Computed values

crystal	symmetry	case	method	remark	result
LuTlPI	-	isolated sheet	r2SCAN meta-GGA	doubtful	electron affinity 3.0 eV
Fe2MnCoB4	Pm	2/2 superlattice	GGA-PBE	-	calculated band-gap energy 0.0 eV
RuPtNi2Si4	Pm	1 + 1 superlattice	r2SCAN meta-GGA	doubtful: it includes the strain energy of another functional's geometry	E_form -0.6 eV atom⁻¹
WSeTe	-	isolated sheet	LAK	doubtful	electron affinity 2.9 eV